| Compound | Symmetry | Method | Remark | Formation energy [eV per atom] |
|---|---|---|---|---|
| C₅H₈NO₃PSe | P2₁/c | DFT (LDA) | doubtful: it includes the strain energy of another functional's geometry | -0.64 |
| ordered V₂In₀.₅Al₀.₅C | P6̄m2 | PET-OMat-S (machine-learned potential) | - | -0.46 |
| Pd₂InSn intermetallic | P4/mmm | hybrid DFT (HSE06) | - | -0.42 |
| Bi2S2Te | Immm | DFT (r2SCAN) | - | -0.30 |
| MnGeN₂ | P6₃/mmc | DFT (LDA) | doubtful: it includes the strain energy of another functional's geometry | -0.15 |
| InSeS | C2/m | vdW-DF2 | - | -0.46 |
| CuGe₄Se₃Te₂ | I4mm | DFT (r2SCAN) | - | -0.04 |
| H₄NiO₂F₂ | C2/m | RPA@r2SCAN | - | -1.40 |